Task: estimate the LDA result for ordered Si0.25Ge0.75O2 (P-4) ((001) in-plane biaxial strain of +2.4%).
Answer: cell volume per atom 14.6 Å³/atom